the study of doping limits (r²SCAN, against HSE06's band edges) gives Mg8ZnN6 (P63/mcm) a n-type doping limit below the conduction-band bottom of -0.32 eV, a p-type doping limit above the valence-band top of 0.19 eV and a lower doping limit of -0.32 eV.

the study of doping limits (r²SCAN+rVV10, against HSE06's band edges) predicts that As4CdIn2Sn (I-42m) has a n-type doping limit below the conduction-band bottom of -0.55 eV, a p-type doping limit above the valence-band top of 0.18 eV and a lower doping limit of -0.55 eV.

the study of doping limits (r²SCAN+rVV10, against HSE06's band edges) predicts that GeSe2Sr (P21/c) has a n-type doping limit below the conduction-band bottom of 1.06 eV.

the study of doping limits (r²SCAN, against HSE06's band edges) gives O4Sn2Ti (P42/mbc) a n-type doping limit below the conduction-band bottom of 0.301 eV.

the study of doping limits (r²SCAN+rVV10, against HSE06's band edges) predicts that As2Se3 (P21/c) has a n-type doping limit below the conduction-band bottom of 0.23 eV, a p-type doping limit above the valence-band top of -0.08 eV and a higher doping limit of 0.23 eV.

the study of doping limits (r²SCAN, against HSE06's band edges) predicts that BaCu2Te2 (Pnma) has a n-type doping limit below the conduction-band bottom of 1.09 eV and a p-type doping limit above the valence-band top of -0.56 eV.

the study of doping limits (r²SCAN, against HSE06's band edges) gives AlCuSeTe (Cc) a n-type doping limit below the conduction-band bottom of 1.19 eV, a p-type doping limit above the valence-band top of -0.12 eV and a lower doping limit of -0.12 eV.

the study of doping limits (r²SCAN, against HSE06's band edges) predicts that inverse spinel O4SnZn2 (Imma) has a n-type doping limit below the conduction-band bottom of -0.63 eV and a p-type doping limit above the valence-band top of 1.30 eV.

the study of doping limits (r²SCAN, against HSE06's band edges) gives BeN4Si2Zn (I-4) a n-type doping limit below the conduction-band bottom of 0.57 eV, a p-type doping limit above the valence-band top of 2.01 eV and a lower doping limit of 0.57 eV.

the study of doping limits (r²SCAN, against HSE06's band edges) gives AlLiSe2 (Pna21) a n-type doping limit below the conduction-band bottom of 0.82 eV and a p-type doping limit above the valence-band top of 0.57 eV.

the study of doping limits (r²SCAN+rVV10, against HSE06's band edges) predicts that S3Ti (P21/m) has a n-type doping limit below the conduction-band bottom of -0.94 eV, a p-type doping limit above the valence-band top of -0.74 eV and a higher doping limit of -0.74 eV.

the study of doping limits (r²SCAN, against HSE06's band edges) predicts that Al2MgO4 spinel (Fd-3m) has a n-type doping limit below the conduction-band bottom of 1.14 eV, a p-type doping limit above the valence-band top of 2.44 eV and a lower doping limit of 1.14 eV.

the study of doping limits (r²SCAN+rVV10, against HSE06's band edges) gives CCdN2 (R-3m) a n-type doping limit below the conduction-band bottom of 0.96 eV, a p-type doping limit above the valence-band top of 0.35 eV and a higher doping limit of 0.96 eV.

the study of doping limits (r²SCAN+rVV10, against HSE06's band edges) predicts that LaOSbSe2 (P21/m) has a n-type doping limit below the conduction-band bottom of -0.58 eV and a p-type doping limit above the valence-band top of -0.78 eV.

the study of doping limits (r²SCAN, against HSE06's band edges) gives HgIn2SnP4 (I-42m) a n-type doping limit below the conduction-band bottom of -0.31 eV and a p-type doping limit above the valence-band top of 0.73 eV.

the study of doping limits (r²SCAN, against HSE06's band edges) gives HgS2Zn (R3m) a n-type doping limit below the conduction-band bottom of -0.14 eV and a p-type doping limit above the valence-band top of -0.07 eV.

the study of doping limits (r²SCAN, against HSE06's band edges) gives O6Sn2Zr (P-31m) a n-type doping limit below the conduction-band bottom of 0.66 eV.

the study of doping limits (r²SCAN, against HSE06's band edges) predicts that As4CdSn2Zn (I-4) has a n-type doping limit below the conduction-band bottom of -0.66 eV and a p-type doping limit above the valence-band top of -0.04 eV.

the study of doping limits (r²SCAN, against HSE06's band edges) gives Cu2ZnSiSe4 (Pmn21) a n-type doping limit below the conduction-band bottom of 1.05 eV, a p-type doping limit above the valence-band top of 0.03 eV and a higher doping limit of 1.05 eV.

the study of doping limits (r²SCAN, against HSE06's band edges) predicts that Ge2Na4Te5 (P-1) has a n-type doping limit below the conduction-band bottom of 0.034 eV.

the study of doping limits (r²SCAN+rVV10, against HSE06's band edges) predicts that GeIn2Te (I-42d) has a n-type doping limit below the conduction-band bottom of -0.41 eV and a p-type doping limit above the valence-band top of 0.15 eV.

the study of doping limits (r²SCAN+rVV10, against HSE06's band edges) gives cubic N2O4 a n-type doping limit below the conduction-band bottom of 0.04 eV and a p-type doping limit above the valence-band top of -0.06 eV.

the study of doping limits (r²SCAN+rVV10, against HSE06's band edges) predicts that MgS4Zn3 (P-43m) has a n-type doping limit below the conduction-band bottom of 0.20 eV, a p-type doping limit above the valence-band top of -0.08 eV and a lower doping limit of -0.08 eV.

the study of doping limits (r²SCAN+rVV10, against HSE06's band edges) predicts that Sr4Se3S (R-3m) has a n-type doping limit below the conduction-band bottom of -1.42 eV, a p-type doping limit above the valence-band top of -0.51 eV and a lower doping limit of -1.42 eV.